[r²SCAN+rVV10] β-ZrF4(100) slab, ligand transfer F* + SiCl4 → Cl* + SiFCl3, which hands Cl to a top Zr atom (originally bonded to 6 F), periodic surface cell, 1.54 nm² in area (remark: the product has a lower form): d(Cl–Zr) of the new bond in the product = 2.34 Å